First-principles data

Task: estimate the r²SCAN result for As2 La1 Mg2 [P-3m1, #164] (ε_biax = +4.5% in the (0001) plane, all other strains zero).
Answer: mean distance to the nearest neighbour 2.834 Å, shortest distance from La to its first shell of neighbours 3.247 Å and longest distance from La to its first shell of neighbours 3.247 Å

Task: estimate the r²SCAN result for Ba1 Ir1 Pt1 Si2 [I-4m2, #119] (in the BaPtIrGe2 lattice).
Answer: mean distance to the nearest neighbour 2.636 Å and mean distance from the Si site to its 4 nearest neighbours 2.416 Å